NdZrH4 in P4/mmm / phonons alone in r²SCAN, at 300 K / electronic mean free path ℓ at T = 300 K calculated with r²SCAN: 11.9 nm
Mo3Nb4Ti in Pmmm / phonons alone in r²SCAN, at 300 K / electronic mean free path ℓ at T = 300 K calculated with r²SCAN: 5.1 nm
BaRh2Ga2 in I4/mmm / phonons alone in r²SCAN, at 300 K / electronic mean free path ℓ at T = 300 K calculated with r²SCAN: 10.0 nm
Y2Pd2Al in Immm / phonons alone in r²SCAN, at 300 K / electronic mean free path ℓ at T = 300 K calculated with r²SCAN: 5.6 nm
Ga3La2Rh4 in Cmce / phonons alone in r²SCAN, at 300 K / electronic mean free path ℓ at T = 300 K calculated with r²SCAN: 4.0 nm
N5Sc4Ta in I4/m / phonons alone in r²SCAN, at 300 K / electronic mean free path ℓ at T = 300 K calculated with r²SCAN: 7.5 nm
LiO3Sc2 in Cmmm / phonons alone in r²SCAN, at 300 K / electronic mean free path ℓ at T = 300 K calculated with r²SCAN: 7.7 nm
Li3Ni7P4 in C2/m / phonons alone in r²SCAN, at 300 K / electronic mean free path ℓ at T = 300 K calculated with r²SCAN: 6.2 nm